Computed values

AlIn2AsSb2 (P3m1), (0001) biaxial strain, ε = +2% by r2SCAN+rVV10 => energy relative to the unstrained cell 8.077 meV/atom, mean in-plane stress, positive in tension 2.046 GPa
Al3PAs2 (I-4m2), uniaxial strain ε = -2.25% along [100] by RPBE => energy relative to the unstrained cell 4.181 meV/atom, uniaxial stress, positive in tension -2.594 GPa